DFT results

## La in place of Hf paired with a vacancy of O at the 180° domain wall on (100) in polar orthorhombic (Pca21) Hf0.5Zr0.5O2, with the tetragonal pattern reversed and the polar layers in register, cations ordered in planes that alternate along c, charge +1, defect at (0, 0, 0) and (-0.25, -0.25, -0.25) of the non-polar parent's cell, 3-fold O site, one defect per 51 Å² of wall, wall moving with oxygen crossing the cation plane
HSE06 on r2SCAN+rVV10 geometries results
remark: not checked against measurements
barrier for the same area of wall without the defect: 0.106 eV